GGA-PBE run on monoclinic lutetium pyrosilicate (Lu2Si2O7) in C2/m, (110) face, d_slab = 5.3 Å finished: electron affinity = 2.8 eV
PBE+D3(BJ) run on alpha-mercuric iodide in P4_2/nmc, ultrathin sheet, 3-layer stack finished: electron affinity = 4.6 eV
PBE+D3 run on chalcopyrite copper aluminum disulfide (110) surface, d_slab = 9.4 Å finished: electron affinity = 4.0 eV
optB88-vdW run on monoclinic HfZrSe4 (hafnium zirconium selenide) in P2_1/m, ultrathin sheet, 2-layer stack finished: electron affinity = 5.4 eV
GGA-PBEsol run on monoclinic NiNbO4 (nickel niobium oxide) in P2/c, (001) face, d_slab = 5.0 Å finished: electron affinity = 6.2 eV
r2SCAN meta-GGA run on orthorhombic Cd2HgSTe2 (010) surface in Imm2, d_slab = 4.5 Å finished: electron affinity = 3.7 eV
GGA-PBEsol run on tetragonal Cs2InAlBr4Cl2 (100) surface in I4/mmm, d_slab = 11.9 Å (remark: doubtful: the cell's symmetry or starting geometry may have kept it from a lower structure) finished: electron affinity = 3.7 eV
DFT-LDA run on Ga6PAs5 in Cm, (010) surface, 6.1 Å film finished: electron affinity = 4.8 eV
HSE06+D3(BJ) run on β-lead(II) oxide in Pbcm, ultrathin sheet, 1 monolayer finished: electron affinity = 1.7 eV
GGA-PBEsol run on rhombohedral Ti2Pt2GeSi (11-20) surface in R3m, d_slab = 8.3 Å finished: electron affinity = 4.2 eV
HSE06 hybrid DFT run on trigonal InGaSbAs (11-20) surface in P3m1, d_slab = 8.7 Å finished: electron affinity = 3.7 eV
r2SCAN meta-GGA run on MnCoF4 (manganese cobalt fluoride), slab cut parallel to the (100) plane, ~10 Å slab cut parallel to the {110} planes of the tetragonal parent structure (remark: not the ground state) finished: electron affinity = 5.0 eV
GGA-PBEsol run on rhombohedral In2CTe (11-20) surface in R3m, d_slab = 7.9 Å finished: electron affinity = 4.2 eV
HSE06@PBE run on SrZnPF, slab cut parallel to the (100) plane, roughly 8 angstroms thick finished: electron affinity = 2.4 eV
PBE+D3(BJ) run on Sb2SeTe2 in R3m, sheet, 2 layers (remark: doubtful) finished: electron affinity = 4.9 eV
WC run on tetragonal GeSi2C2Sn (100) surface in I-4m2, d_slab = 3.5 Å finished: electron affinity = 3.7 eV